Formula & Functional & Remark & ΔH_rxn at 298 K [kJ/mol] \\
\hline
the gas-phase abstraction Hf(N(CH3)2)3Cp + OH → Hf(CH3NCH2)(N(CH3)2)2Cp + H2O & r²SCAN-D4//ωB97X-D3(BJ) & the same calculation in ωB97M-V missed its lab check on transition metals' reaction enthalpies & -126.8 \\
homogeneous gas-phase protolytic reaction between SiHCl3 and HBr producing SiHBrCl2 and HCl & PW6B95-D3(BJ)//ωB97X-D3(BJ) & - & 6.1 \\